Computed values

Si substituting for Hf at the 180° domain wall on (010) in ferroelectric orthorhombic (Pca2_1) HfO<sub>2</sub>, with the tetragonal pattern kept and the polar layers in register, at +1% biaxial strain across the polar axis, charge 0, defect at (0, 0, 0) of the non-polar parent's cell, one defect per 53 Å² of wall by r2SCAN+rVV10 => shortest bond length of Si at its most favourable position at the domain wall 1.67 angstrom, Si Bader charge at the energetically favored wall site 3.30 e, shortest silicon bond in the energetically preferred domain 1.72 angstrom, Bader atomic charge of Si in the domain where it is most stable 3.29 e